crystal, symmetry, functional, result, measured
B-Nb2O5, C2/c, r²SCAN+rVV10, density 5.30 g/cm^3; energy above the lowest-energy combination of other phases -96 meV per atom; atomization energy per atom 6.88 eV/atom, "density 5.29 g/cm³ (B, X-ray); Nb2O5 (phase not stated): cohesive energy 6.85 eV per atom (atomization enthalpy at 298 K, from measured heats, thermochemical cycle)"
orthorhombic CsZnIn2P3, Ama2, HSE, calculated minimum direct energy gap 1.30 eV, -